Calculated properties

Compound & Case & Functional & Remark & Zn 2p3/2 binding energy shift relative to the substrate peak [eV] \\
\hline
hydroxylated wurtzite ZnO(10-10), with 3.0 terminal OH, 3.0 bridging OH and 3.0 H2O per nm² & surface Zn atom (bonded to 4 O, and to O of the adsorbate; 1.3 Å below the adsorbate-free surface's top heavy atom) beside reacted hexafluoroacetylacetone (enol) (split into C5HF6O2 (on Zn) and H (on O)), coverage 0.75 per nm² & HSE06 ΔSCF on r2SCAN+rVV10 geometries & its lab check passed, but had no case like this; other products may be lower & 0.36 \\